[r²SCAN+U, scaled to measurement] PbCdBr4 (space group I41/a): energy of Mn²⁺'s emission from r2SCAN+U = 2.35 eV